Calculated properties

Task: estimate the DFT-HSE06 result for monoclinic Au2SiSe3 [Cc].
Answer: average Au-site bond length (4 nearest neighbors) 2.682 Å

Task: estimate the rVV10 result for monoclinic AuCdI3 [C2/m].
Answer: average Au-site bond length (4 nearest neighbors) 2.810 Å

Task: estimate the DFT-PBEsol result for monoclinic ordered AuGaS0.5Se1.5 [C2].
Answer: average Au-site bond length (4 nearest neighbors) 2.615 Å

Task: estimate the DFT-r2SCAN result for monoclinic MgAuF4 [P2_1/c] (remark: doubtful: two programs disagree under PBEsol).
Answer: average Au-site bond length (4 nearest neighbors) 2.124 Å

Q: What does DFT-r2SCAN give for monoclinic Au2ZnSnSTe3 [Cm]?
A: The average Au-site bond length (4 nearest neighbors) is 2.674 Å.

Task: estimate the DFT-PBEsol result for Au2Ga2SeTe3 [C2].
Answer: average Au-site bond length (4 nearest neighbors) 2.670 Å

Task: estimate the DFT-r2SCAN result for monoclinic Au2HgCl2Br2 [C2].
Answer: average Au-site bond length (4 nearest neighbors) 2.788 Å